HSE06+SOC gives Ge/Si0.0625Ge0.875Sn0.0625 on Si0.03Ge0.97(001) a barrier height for electrons going from Ge to Si₀.₀₆₂₅Ge₀.₈₇₅Sn₀.₀₆₂₅ of -0.00778 eV, a barrier height for holes going from Ge to Si₀.₀₆₂₅Ge₀.₈₇₅Sn₀.₀₆₂₅ of -0.0641 eV, a calculated band gap Eg of Ge of 0.715 eV and a calculated band gap Eg of Si₀.₀₆₂₅Ge₀.₈₇₅Sn₀.₀₆₂₅ of 0.643 eV.

r²SCAN+rVV10 with HSE06 band edges predicts that rock-salt LiF(100) on a scheelite-type SrZnF₄(001) substrate has a barrier height for holes going from LiF to SrZnF₄ of 0.590 eV and a barrier height for electrons going from SrZnF₄ to LiF of 4.78 eV.

r²SCAN+rVV10 predicts that Pm-3m YZn(110) on P63mc AlN(11-20) has a smallest cross-interface atomic separation of 2.23 angstrom and an interface dipole (ID) of -0.237 eV.

r²SCAN+rVV10 predicts that cubic AlP(110)/orthorhombic MgSiN₂(010) has an interfacial work of separation of 1.40 J/m^2, a smallest cross-interface atomic separation of 1.81 angstrom and an interface dipole (ID) of 0.784 eV.

r²SCAN+rVV10 gives fluorite-type PtIn₂(111)/cubic ZnS(111)B, fit 4 a smallest cross-interface atomic separation of 2.68 angstrom and an interface dipole (ID) of -0.316 eV.

r²SCAN+rVV10 with HSE06 band edges gives Fm-3m SrO(100) on Pnma Sb2S3(100) a barrier height for holes going from SrO to Sb₂S₃ of -0.420 eV and a barrier height for electrons going from Sb₂S₃ to SrO of 2.57 eV.

r²SCAN with HSE06 band edges predicts that a RhSi/BeTe(001) Schottky junction (remark: this method failed a lab check: a barrier's change between two contacts on one III–V crystal; this method failed a lab check: a barrier's change between two nitrides or other such compounds on Si or Ge) has a φBn of 2.17 eV and a φBp of 0.236 eV.

r²SCAN+rVV10 with HSE06 band edges gives cubic SrO(100) on a tetragonal BaHfN₂(001) substrate a barrier height for holes going from SrO to BaHfN₂ of -2.53 eV and a barrier height for electrons going from BaHfN₂ to SrO of 0.107 eV.

r²SCAN+rVV10 gives cubic Y₂Ti₂O₇(110)/pyrochlore Lu₂Sn₂O₇(110) an interfacial work of separation of 2.94 J/m^2, a smallest cross-interface atomic separation of 1.95 angstrom and an interface dipole (ID) of -0.341 eV.

r²SCAN predicts that a (001)-oriented surface of Sn₃Zn₈PbO₁₆ (space group P2) (remark: may be polar) has a γ_surf of 1.24 J/m^2.

HSE06+SOC gives the In₀.₈₁₂₅Ga₀.₁₈₇₅As–InP heterointerface, (001) orientation, at the in-plane lattice constant of In₀.₇₅Al₀.₂₅As a barrier height for electrons going from In₀.₈₁₂₅Ga₀.₁₈₇₅As to InP of 0.433 eV, a barrier height for holes going from In₀.₈₁₂₅Ga₀.₁₈₇₅As to InP of 0.370 eV, a calculated band gap Eg of In₀.₈₁₂₅Ga₀.₁₈₇₅As of 0.406 eV and a calculated band gap Eg of InP of 1.21 eV.

r²SCAN predicts that Re₂Hf₃Li (space group P4/mmm) has a bulk modulus B of 91 GPa.